Calculated properties

Compound, Symmetry, System, lab value, Functional, Remark, Result
TiZr2SSe5, Cm, -, -, BEEF-vdW, -, ΔE_f -1.29 eV per atom
ordered Cs0.5Rb0.5AuO2, Amm2, -, -, LDA, doubtful: it includes the strain energy of another functional's geometry, ΔE_f -1.05 eV per atom
Sn2GeSi, Cm, -, -, mBEEF, -, atomic volume 21.9 A^3/atom
CoTiSb, P4/nmm, -, "CoTiSb (half-Heusler, F-43m): Young's modulus = 196 GPa (polycrystal, spark plasma sintered, PEM)", PBEsol, -, density of electronic states g(E) within roughly 0.2 eV on either side of the Fermi level 0.491 states/eV per atom; G_H 58.72 GPa; E_Hill 155.2 GPa; elastic constant C11 210.4 GPa; elastic constant C12 102.1 GPa; elastic constant C13 103.0 GPa
Sn3ZrSe8, P2/m, -, -, rVV10, -, ΔE_f -0.51 eV per atom
ordered YSb0.2P0.8, Immm, "+6.75% shear, axes [010] and [001]", -, r2SCAN, without LO-TO splitting, highest Γ-point phonon frequency 306 cm^-1
Nb3TiTa2, R-3m, -, -, PET-OMat-S (machine-learned potential), -, ΔE_f 0.14 eV per atom
CuBSSe, Cc, -, -, PBEsol+U, -, atomic volume 15.3 A^3/atom